Simulation summary

## SiO2(10-10) [P3_221] with a MgF2(110) [P4_2/mnm] overlayer, lattice match 2
r2SCAN+rVV10 with HSE06 band edges results
valence offset (film less substrate): -1.76 eV
conduction offset (film less substrate): 0.0118 eV

## NiS(10-11) [R3m] contact to BP(100) [F-43m]
r2SCAN+rVV10 with HSE06 band edges results
remark: this method failed a lab check: a barrier's change between two metals on one substrate
electron barrier: 1.10 eV
hole barrier: 0.855 eV

## ZnAl2O4(100) [Fd-3m] on top of CoO(100) [Fm-3m]
r2SCAN+rVV10 results
work of separation: 1.81 J/m²
shortest distance across: 1.76 Å
interface dipole: 1.19 eV

## Fd-3m ZnGa2O4(100) on Pm-3m KTaO3(100)
r2SCAN+rVV10 with HSE06 band edges results
valence offset (film less substrate): -0.593 eV
conduction offset (film less substrate): 0.397 eV

## Cu2MoO5 (C2/m)
DFT (r2SCAN) results
density: 4.72 g/cm³
energy above competing phases: 31 meV/atom
cohesive energy: 4.85 eV/atom

## amorphous Ti0.6Hf0.4O2 on 4H-SiC
r2SCAN with hybrid band edges results
remark: a learned potential made the glass
hole barrier: 1.85 eV

## Co2Si(101) [Pnma] on top of ScSi(010) [Cmcm], lattice match 2
r2SCAN+rVV10 results
work of separation: 3.25 J/m²
shortest distance across: 2.28 Å
contact potential: 2.35 eV

## Ge4As2Te7(0001) [R-3m] on top of FeSe2(010) [Pnnm], lattice match 3
r2SCAN+rVV10 results
work of separation: 0.482 J/m²
shortest distance across: 2.74 Å
interface dipole: -0.303 eV

## Cu2GeS3(010) [Cc] with a Sc2Se3(001) [Fddd] overlayer
r2SCAN+rVV10 with HSE06 band edges results
valence offset (film less substrate): -0.164 eV
conduction offset (film less substrate): -0.145 eV

## LiI(110) [Fm-3m] with a HfO2(100) [P4_2/nmc] overlayer
r2SCAN+rVV10 with HSE06 band edges results
valence offset (film less substrate): -1.41 eV
conduction offset (film less substrate): -0.0682 eV

## Ti on SiGe(001)
DFT (r2SCAN) results
interface energy: -1.18 J/m²

## tetragonal Ga2MgEr2 (P4/mbm, no. 127)
DFT (r2SCAN) results
volume: 22 Å³/atom

## Zr2Zn2Al (Cmmm)
DFT (r2SCAN) results
bulk modulus: 114 GPa

## Au(111) [Fm-3m] on top of Tl2O(0001) [R-3m]
r2SCAN+rVV10 results
shortest distance across: 2.82 Å
interface dipole: 1.01 eV

## Pa-3 MgTe2(100) on Fm-3m BaSe(100)
r2SCAN+rVV10 with HSE06 band edges results
valence offset (film less substrate): -0.0158 eV
conduction offset (film less substrate): -0.941 eV

## Ti3InN(110) [Pm-3m] on top of HfSiS(001) [P4/nmm]
r2SCAN+rVV10 results
work of separation: 2.34 J/m²
shortest distance across: 2.34 Å
contact potential: -1.27 eV

## P63/mmc AuSn(10-10) on R3m InSe(0001)
r2SCAN+rVV10 with HSE06 band edges results
remark: this method failed a lab check: a barrier's change between two metals on one substrate
electron barrier: -0.170 eV
hole barrier: 1.29 eV

## FeNi3(110) [Pm-3m] on top of HfTe2(0001) [P-3m1]
r2SCAN+rVV10 results
work of separation: 1.50 J/m²
shortest distance across: 2.52 Å
contact potential: -0.404 eV

## Pnma SnS(100) on P4mm PbTiO3(210)
r2SCAN+rVV10 with HSE06 band edges results
valence offset (film less substrate): 0.892 eV
conduction offset (film less substrate): -0.737 eV

## orthorhombic lanthanum indate (Pnma, no. 62)
G0W0 with the Bethe-Salpeter equation (from r2SCAN) results
calculated optical gap by G0W0 and the Bethe-Salpeter equation: 4.44 eV
energy of the lowest direct exciton by G0W0 and the Bethe-Salpeter equation: 4.44 eV
calculated binding energy of the exciton that the optical gap counts: 0.26 eV

## I-42d CdGeAs2(110) on P-3m1 CaMg2N2(10-11)
r2SCAN+rVV10 with HSE06 band edges results
valence offset (film less substrate): 0.746 eV
conduction offset (film less substrate): -2.11 eV

## Sb2Se3(100) [Pnma] with a Sr2ZnN2(001) [I4/mmm] overlayer
r2SCAN+rVV10 with HSE06 band edges results
valence offset (film less substrate): 0.837 eV
conduction offset (film less substrate): 1.12 eV

## Fm-3m YSb(100) on I-42d ZnSnSb2(100)
r2SCAN+rVV10 results
shortest distance across: 2.79 Å
interface dipole: -0.550 eV

## bilayer with PbO on top of GaS
r2SCAN+rVV10 with HSE06 band edges results
electron barrier from the lower sheet into the upper: 1.72 eV